- C12H30I4N2 (C2/m), at 3 GPa: DFT (PBEsol) (remark: doubtful: the cell isn't fully relaxed) lowest q = 0 optical phonon frequency ν_opt (minus sign if imaginary) 32.85 cm-1, ε_∞ (isotropic average) 4.131, long-wavelength refractive index n_∞ averaged over polarisation directions 2.033
- SbP5 (Cm), -4.5% biaxial strain in the (001) plane: r2SCAN+D3(BJ) cell volume per atom 19 A^3/atom
- monoclinic Al5NAs2Sb2 (Cm), at a pressure of 2 GPa: MS-B86bl cell volume per atom 23 A^3/atom
- trigonal PbCd3SeTe3 (P3m1), same cell size and shape as Cd3HgSeTe3: evGW0@r2SCAN calculated electronic band gap 1.4 eV
- monoclinic TaTi2SiGe5 (C2): optB88-vdW (remark: doubtful: it includes the strain energy of another functional's geometry) ΔH_f -0.3 eV per atom
- orthorhombic Sn3Nb2Ge (Fdd2): DFT (PBEsol) N(E) within ~0.4 eV of E_F 0.516 states/eV per atom
- monoclinic barium orthosilicate (P2_1/m), -3.6% (100) biaxial strain, out-of-plane dimension fixed: DFT (PBEsol) (remark: doubtful) harmonic mean of the directional hole effective masses 4.968 m_e
- VHf2SeS5 (Cm), at 1 GPa: PBEsol+DMFT calculated electronic band gap 0.0 eV